Computed values

HSE06 hybrid DFT gives a neutral vacant Sn site in a sheet of LiSnBr3 (20-atom cell, from the pure elements) (remark: doubtful: it includes the strain energy of another functional's geometry) a formation energy of 2.0 eV.
AM05 gives ZrFeH (space group Pmma) a density of states within about 0.4 eV of the Fermi level of 0.619 states/eV per atom, a spin polarisation near the Fermi level of 9.57 % and a largest spin moment on one atom of 1.247 μB.
DFT-LDA gives a neutral vacant Cl site in Rb2TcCl6 (space group Fm-3m, #225) (36-atom cell, from the pure elements) a formation energy of 2.9 eV.
r2SCAN+rVV10 predicts that Pb3SSe2 (space group P21/m, #11) has a calculated band gap of 0.6 eV.
HISS gives Sc6RuTe2 (space group P31m, #157) (remark: doubtful: the cells may differ in a second way, such as a distortion that only some of them made, so their differences needn't come from the stated change) a density of states within about 0.4 eV of the Fermi level of 0.639 states/eV per atom.
DFT-LDA gives the BaZn2Sb2(100) surface (space group P4/nmm, #129) (12.6 Å film) (remark: doubtful: it includes the strain energy of another functional's geometry) a surface energy of 0.6 J/m2.
DFT-LDA gives ScCu5 (space group P6/mmm) a density of states within about 0.4 eV of the Fermi level of 0.580 states/eV per atom.
r2SCAN+rVV10 gives the (110) surface of ZrIrPdAl (space group F-43m) (6.7 Å film) a work function of 4.2 eV.
HSE06 hybrid DFT gives the TiZn6(0001) surface (space group R-3m, #166) (6.9 Å film) a density of states within about 0.2 eV of the Fermi level of 0.469 states/eV per atom.
r2SCAN meta-GGA gives Sr substituting for Ba in BaAg2Sb2 (space group Cmme) (1 in 6) a lattice constant a of 6.792 Å, a lattice constant b of 6.797 Å, a lattice constant c of 11.76 Å, a mean distance from the doped site to its 16 nearest neighbours of 3.715 Å and a change in volume per atom of -0.670 %.
r2SCAN meta-GGA predicts that NaFeP (space group P4/nmm, #129) has a formation energy of -0.4 eV/atom.
DFT (PBEsol) gives the Fe3Pd5(110) surface (space group P4/mmm, #123) (5.7 Å film) a surface energy of 2.1 J/m2.